Q: What does HISS give for near-interface O vacancy in Si4O5N2/Si(001) (0.3 Å into the amorphous Si4O5N2 from interface 1, total charge 0, reaction: Si-Si + H2S → Si-SH + H-Si) (remark: one path at one site in one model; not checked against measurements)?
A: The energy of the initial state with respect to the neutral site plus free H2S is 0.09 eV, the transition-state energy relative to the isolated neutral site and gas-phase H2S is 2.52 eV and the energy of the reaction-path end point relative to the neutral site and H2S at infinite separation is -0.17 eV.